Simulation summary

According to DFT-PBEsol, Ge-doped polar orthorhombic Hf0.5Zr0.5O2 (Pca2₁) with Ge on 9.38% of cation sites (stress-free boundary conditions, one quasirandom Zr15Hf14Ge3O64 simulation cell, whole-cell polarization switching that swaps polar and spacer layers) (remark: the same calculation in r2SCAN+rVV10 missed its lab check; another path to the same state is lower; real films switch at far lower fields) has an intrinsic Ec from the steepest slope of the path (forward) of 8.6 MV/cm and an Ec,int from the path's maximum slope, backward direction of 9.2 MV/cm. At the B3LYP-D4/C-PCM level, the first intermediate in the aqueous cleavage of the Si-N bond of Si(NH2)3-NHSi(NH2)3 (a cluster model of silicon nitride) by OH⁻ (3 further explicit waters, etchant at 1 mol/L, associative path; at this point: adduct) shows a Si–N_LG distance (LG: leaving group) of 1.792 Å, a new-bond length d(Si–O) of 1.795 Å and an angle of the new bond relative to the bond to the leaving group of 92 °. According to PW6B95-D3(BJ)//ωB97X-D3(BJ), the gas-phase reaction CoCp(CO) + Si(OH)(CH3)(OSiH3)2 → CoH(OSi(CH3)(OSiH3)2)Cp(CO) (second reactant: a molecular model of a silanol beside a methyl; surface modeled: a low-k organosilicate) (remark: not checked against measurements) has a H(TS) − H(separated reactants) at 298 K on the singlet (S = 0) surface of 83.8 kJ/mol. According to transition-state theory on r²SCAN+rVV10, the reaction [C6H5N]H* + MoCp2H2 → [C6H5N]MoH(C5H5)2* + H2 (MoCp2H2 = bis(cyclopentadienyl)dihydridomolybdenum) at a full inhibitor layer of aniline (bound by aniline + OH* → C6H6N* + H2O; 4.5 per nm²) on a-Al2O3 slab with 7.2 surface OH per nm² (in-plane cell area 1.11 nm², pressure of the gas 10 Pa) (remark: not checked against measurements; from a constrained structure, not a true saddle; one patch of a glass that a learned potential made; the slab has a lower form; with estimated vibrations) has an Arrhenius Ea of the reaction from the adsorbed state at 250 °C of 6.37 eV, a log10 of the first-order pre-exponential factor for reaction of the adsorbed species in s⁻¹ at 250 °C of 12.3, a log10(k/s⁻¹) from the adsorbed state at 250 °C of -49.1 and a log10 of the reaction probability per surface collision at 250 °C of -62.4. At the HSE06-D3(BJ)//r²SCAN+rVV10 level, the reaction O-H* + Si3H8 → O-SiH(SiH3)2* + H2 on methylated amorphous SiO2 (a model of SiOCH), with 2.8 Si-CH3 and 1.4 OH per nm² (1.45 nm² cell) (remark: not checked against measurements; one patch of a glass that a learned potential made; the slab may have a lower form) shows an E(adsorbed products) − E(separated reactants) of -1.12 eV, a ΔE_rxn (separated reactants → separated products) of -1.05 eV and a desorption energy of the gaseous by-product of 0.08 eV. According to HSE06 + Boltzmann transport with a constant relaxation time, divanadium hydride (V2H) [I4_1/amd] (crystal structure from r2SCAN) (remark: the same calculation in r2SCAN missed its lab check on Hall coefficients for a constant mean free path) has an ordinary Hall coefficient R0 at 295 K in a weak field parallel to a (negative for electron-like carriers) of 1.41 ×10⁻¹⁰ m³/C, a weak-field ordinary Hall constant at 295 K for a c-axis field (positive if hole-like) of 1.34 ×10⁻¹⁰ m³/C and a direction-averaged initial slope dρ_H/dB of the ordinary Hall resistivity at 295 K (negative if electron-like) of 1.38 ×10⁻¹⁰ m³/C. According to r²SCAN + Boltzmann transport with a constant mean free path, La3Sn5 [Cmcm] (geometry optimized at the r²SCAN level, axis convention b < a < c) (remark: this method missed its lab check) has an ordinary Hall coefficient R0 at 295 K in a weak field parallel to a (negative for electron-like carriers) of -5.56 ×10⁻¹⁰ m³/C, a weak-field ordinary Hall coefficient at 295 K with the magnetic field along the b axis of -9.56 ×10⁻¹⁰ m³/C, a weak-field ordinary Hall constant at 295 K for a c-axis field (positive if hole-like) of -1.91 ×10⁻¹⁰ m³/C and a direction-averaged initial slope dρ_H/dB of the ordinary Hall resistivity at 295 K (negative if electron-like) of -5.68 ×10⁻¹⁰ m³/C. At the DFT-r2SCAN level, an added F atom (bonded to 2 Hf at 2.10 to 2.34 Å and 1 Ti at 2.17 Å; 2.1 Å into the monoclinic HfO2(010) from the electrode's outer plane) at F on O's site (2.1 Å into the monoclinic HfO2(010) from the electrode's outer plane) in a stack of monoclinic HfO2(010) between TiN(001) electrodes (remark: one small model of the interface; the stack has a lower, rebuilt form; includes a wider rearrangement of the stack; atoms move off their sites) shows a F Bader charge (ground state) of -0.79 e and an electron gain on the core-hole atom in bands within about 1 eV of the Fermi level of 0.00. At the r²SCAN+rVV10 level, a free-standing (210) slab of antipolar orthorhombic (Pbca) ZrO2 with 7 cation layers (indexed with a = 10.1 Å, b = 5.3 Å, c = 5.1 Å, no adsorbates) (remark: not checked against measurements) shows an eff. coordination no., cation layer 7 from the higher-vacuum-level side of 5.3. According to scalar-relativistic r²SCAN, an isolated pair of neutral K and V atoms (lowest electronic state found) has a splitting between the two lowest-energy electron configurations found (R = 0.35 Å) of 0.61 eV, a splitting between the two lowest-energy electron configurations found (R = 0.7 Å) of 0.04 eV, a splitting between the two lowest-energy electron configurations found (R = 0.8 Å) of 0.47 eV, a splitting between the two lowest-energy electron configurations found (R = 0.9 Å) of 0.04 eV, a splitting between the two lowest-energy electron configurations found (R = 1 Å) of 0.20 eV and a splitting between the two lowest-energy electron configurations found (R = 1.5 Å) of 0.86 eV. At the DFT-PBEsol level, a supported Fe_4 cluster on a single layer of MoS2 (not reacted with the substrate) (remark: the same calculation in r2SCAN+rVV10 missed its lab check; the flat form isn't level) shows an energy of the heaped or upright form less the flat-lying form of -1.13 eV. At the r²SCAN + a Boltzmann size-effect model level, YNi2Si2 [I4/mmm] (single-crystalline, (110) top surface, I ∥ [1-11], specularity parameter p = 0 at all surfaces) (remark: not checked against measurements; its bulk resistivity comes from a calculation that missed its lab check) shows a thin-film resistivity at 295 K and 5 nm thickness of 21.3 μΩ·cm, a thin-film resistivity at 295 K and 10 nm thickness of 17.7 μΩ·cm and a thin-film resistivity at 295 K and 20 nm thickness of 15.9 μΩ·cm. According to HSE06-D3//r²SCAN+rVV10, SiH3 adsorbed on bare Si(100), with buckled dimers (p(2×2)) (coverage 0.85 per nm², reacted: split into SiH (on Si) and 2 × H (on Si), 2 Si-H bonds opened) (remark: the same calculation in r2SCAN+rVV10 missed its lab check; other products may be lower) has a reactive adsorption energy relative to the gas-phase molecule (negative = exothermic) of -3.63 eV. At the DFT-r2SCAN level, GaAs (F-43m) with Ge on 1.56% of the Ga sites (3.4×10²⁰ cm⁻³) (periodic array of neutral dopants, at the undoped r2SCAN lattice, no spin-orbit coupling) (remark: the same calculation in HSE06 missed its lab check) shows a calculated change in Eg on adding as many electrons to the undoped host in jellium of -0.002 eV. According to ωB97M-V//ωB97X-D3(BJ), the ligand redistribution SiCl4(g) + SiH2I2(g) → SiCl3I(g) + SiH2ClI(g) (remark: not checked against measurements) has a 298 K reaction enthalpy of 6.4 kJ/mol, a ΔrG(100 °C, 1 bar) of -0.6 kJ/mol, a ΔrG(200 °C, 1 bar) of -2.4 kJ/mol, a ΔrG(300 °C, 1 bar) of -4.3 kJ/mol and a ΔrG(400 °C, 1 bar) of -6.1 kJ/mol. According to r²SCAN+rVV10, RuO4 adsorbed on a full inhibitor layer of 1,2,4-triazole (bound by triazole → C2H2N3* + ½ H2; 5.4 per nm²) on clean (111) facet of Cu (supercell area of 1.48 nm²) (remark: it binds more strongly between the inhibitors) has a shortest Ru–N distance between the molecule and an inhibitor (Ru in the molecule, N in the inhibitor) of 2.89 Å, a Ru height of the precursor above the pristine layer's top heavy atom of 2.5 Å and a q_Bader of the adsorbed molecule of -0.07 e. At the DFT-HSE06 level, arsenic replacing aluminum (AsAl) in 2H-aluminum nitride (charge -3, spin 1/2, about C1 symmetry, nucleus: Al with 4 N at 1.86 to 1.90 Å, 4.8 Å from the atom with the most spin) (remark: this charge is never the stable one; the isotropic part lacks core polarization) shows a ²⁷Al Fermi contact coupling A_iso of 16.7 MHz and a b(²⁷Al) = (A∥ − A_iso)/2 of 1.43 MHz. According to r²SCAN+rVV10, HF adsorbed on the hydroxylated anatase TiO2 (001) surface (4.7 terminal OH nm⁻²) (associative (non-dissociative) adsorption at 0.78 nm⁻²) (remark: the real surface's reconstruction is left out; at best metastable, as a reacted form is lower in r2SCAN+rVV10) has a Q_Bader(adsorbate), net of -0.04 e and a change in vacuum level on adsorption of 0.30 eV. At the DFT-PBEsol level, the jump of one solute Ir atom into a neighboring Ag vacancy in Ag [Fm-3m] (2.9 Å jump with fractional vector 0, 0.5, 0.5) (remark: not checked against measurements) shows a migration energy Em of 1.42 eV. At the transition-state theory on r²SCAN+rVV10 level, the reaction C5H9O2* + H2O → tBuCOOH + OH* at a full inhibitor layer of pivalic acid (bound by tBuCOOH + NH2* → C5H9O2* + NH3; 3.4 per nm²) on amorphous Si3N4 with 4.3 NH2 and 4.3 NH per 100 Å² of surface (in-plane cell area 1.16 nm², pressure of the gas 10 Pa) (remark: this method missed its lab check on layers' densities and losses; its edge-sharing tetrahedra may be unusually reactive; one patch of a glass that a learned potential made; the slab has a lower form) shows a −kB d ln k_des/d(1/T) of the gaseous product at 250 °C of 0.87 eV, a log10 A (s⁻¹) for desorption of the gaseous product at 250 °C of 17.7 and a log10 k in s⁻¹ for the product desorption step at 250 °C of 9.2. At the r²SCAN+rVV10 level, a surface Al atom (bonded to 6 Ru and 3 Al, and to Si of the adsorbate; 0.1 Å below the adsorbate-free surface's top heavy atom; one of 2 alike) beside intact adsorbed SiH3 on bare RuAl(110) (coverage 1.00 per nm²) (remark: partly dissociated, with a bond stretched by over 18%; at best metastable, as a reacted form is lower) shows a smallest bond length d(Al–Ru) of 2.45 Å, a largest bond length d(Al–Ru) of 2.59 Å, a lower end of the Al–Al bond-length range of 2.84 Å, a longest Al–Al bond of 2.91 Å and an Al(surface)-Si(adsorbate) bond distance of 2.60 Å. According to r²SCAN with HSE06 band edges, zinc replacing zirconium (ZnZr) in HZO (HfZrO4) [Cmmm] has a most positive stable charge state of 3 e and a minimum stable charge state of -2 e. At the transition-state theory on optB88-vdW//r²SCAN+rVV10 level, the reaction C2H5O* → C2H4 + OH* at a full inhibitor layer of ethanol (bound by EtOH + OH* → C2H5O* + H2O; 3.4 per nm²) on Mo native oxide, modeled as a-MoO3 with 4.1 OH/nm² (supercell area of 1.46 nm²) (remark: r2SCAN+rVV10 missed its lab check on layers' densities and losses; from a constrained structure, not a true saddle; one patch of a glass that a learned potential made; the loss may only thin the layer; with estimated vibrations) shows a log10(r_net / s⁻¹) per site at 150 °C, competing reactions neglected of -3.2, a log10(r_net / s⁻¹) per site at 250 °C, competing reactions neglected of 0.0, a log10(r_net / s⁻¹) per site at 350 °C, competing reactions neglected of 2.2 and a log10(r_net / s⁻¹) per site at 450 °C, competing reactions neglected of 3.8. At the ωB97M-V/SMD//B3LYP-D4 level, the aqueous cleavage of the Si-Si bond of SiF-Si at a corner of a ten-atom cage cut from silicon and capped with H, as on a (111) face (a cluster model of silicon) by water (3 further explicit waters, in pure water, an alternative to the lowest path found, associative path) (remark: this method missed its lab check; rough, as a constrained structure stands in for a saddle) shows an overall free-energy barrier ΔG‡ (25 °C, largest climb from the reactants or any earlier minimum) of 110.4 kJ/mol. According to PBEsol + harmonic transition-state theory on rescaled r²SCAN geometries and vibrations, F migration by the interstitial mechanism in NbAl3 [I4/mmm] (in the slowest direction, along [001]) (remark: not checked against measurements; a lower path may have been missed; the barrier differs much at the rougher settings that chose the path) has a base-10 logarithm of the diffusivity D (m²/s) at 100 °C of -20.0, a base-10 logarithm of the diffusivity D (m²/s) at 400 °C of -13.9, a base-10 logarithm of the diffusivity D (m²/s) at 800 °C of -11.1, an activation energy for diffusion from the Arrhenius slope at 400 °C of 1.01 eV and a log10 of the diffusion pre-exponential factor D0 (m²/s) at 400 °C of -6.4. At the PBEsol on rescaled r²SCAN geometries level, a freestanding 0.69-nm-thick (100)-oriented thin film of tantalum arsenide (TaAs) [I4_1md] (at 300 K, for charge transport in the [010] direction in a slab of 4 atomic planes) (remark: not checked against measurements; very sensitive to the Fermi level) shows a width-normalised Sharvin conductance GSh/W of 2.17 G₀/nm, a ballistic conductance per unit cross-sectional area of 0.245 ×10¹⁵ S/m², a conductance per unit cross section relative to bulk in the ballistic limit of 6.05 and a σ/σ_bulk in the constant relaxation time approximation with τ = τ_bulk of 2.79. According to DFT-HSE06, arsenic replacing oxygen (AsO) in C-type scandia (Δμi = 0 for all elements, relative to the elemental phases) (remark: not checked against measurements) has a defect formation energy E^f for a mid-gap Fermi level of 8.07 eV, an equilibrium charge state for a mid-gap Fermi level of 1 e, a charge-state +4 formation energy (EF at the VB maximum) of -2.24 eV, a charge-state +3 formation energy (EF at the VB maximum) of -0.22 eV, a charge-state +1 formation energy (EF at the VB maximum) of 5.21 eV and a charge-state -1 formation energy (EF at the VB maximum) of 12.48 eV. According to r²SCAN + harmonic transition-state theory, diffusion of interstitial boron in nickel monosilicide (NiSi) [Pnma] (along [100], the fastest diffusion direction) (remark: not checked against measurements; a lower path may have been missed; most of the impurity would be trapped at vacancies, so a measured diffusivity would be lower) has a base-10 logarithm of the diffusivity D (m²/s) at 100 °C of -18.9, a base-10 logarithm of the diffusivity D (m²/s) at 400 °C of -13.2, a base-10 logarithm of the diffusivity D (m²/s) at 800 °C of -10.5, an activation energy for diffusion from the Arrhenius slope at 400 °C of 0.95 eV and a log10 of the diffusion pre-exponential factor D0 (m²/s) at 400 °C of -6.1. At the rev-vdW-DF2 level, the reaction SiCl2* → SiCl* + Cl* on Si-terminated tetragonal WSi2(112) (remark: not checked against measurements) shows a reaction energy at infinite separation of the adsorbed species of -0.26 eV. At the non-spin-polarized r²SCAN+rVV10//rev-vdW-DF2 level, the C2H5* + O* → C2H4* + OH* step on the (110) surface of W (remark: the same calculation in rev-vdW-DF2 missed its lab check; these minima needn't be the lowest) shows an activation barrier of the forward step, referenced to the local minimum just before the saddle point of 1.395 eV and a barrier of the reverse reaction from the nearest minimum on the product side of the transition state of 0.498 eV. At the DD-PBE0 on HSE06 geometries level, a titanium interstitial (Ti_{i}) in wurtzite gallium nitride [P6_3mc] (charge +3, spin 1/2, about Cs symmetry, nucleus: Ti with 6 N at 1.83 to 2.68 Å and 5 Ga at 2.46 to 2.58 Å, part of the defect and with the most spin) shows a local spin population from Voronoi analysis of 0.824 electrons. At the r²SCAN+rVV10 level, the etch step (*Si)GeH3 + *Si-H → *Si + *Si + GeH4(g) (GeH4 leaving, with a neighbour's H; once the site has reacted with 2 H2) on (100)-oriented Si0.5Ge0.5 with a 2×1 surface whose dimer atoms each carry one H (scission of the 2.39 Å bond at the Ge with starting bonds Ge-H 1.53, 1.53, 1.54 Å and Ge-Si 2.39 Å, in-plane cell area 1.22 nm²) (remark: not checked against measurements; may include the relief of strain in an etched pit; one random arrangement of the alloy) shows a reaction energy (to the adsorbed products, before desorption) of 1.68 eV.